First-principles data

PBEsol run on cobalt in No. 194, step edge parallel to [1-210] (vicinal tilt toward (10-10)) between (10-11) terraces, unreconstructed, terrace ending in a close pair of planes, one layer high, from the vicinal (30-32) surface with terraces 12.5 Å wide, lowest-energy edge termination in PBEsol, whose least coordinated atom is Co with 8 neighbours (remark: such dipoles came out smaller than the few measured ones) finished: step-edge dipole p_step per unit cell along the step (positive if the work function drops) = 0.037 D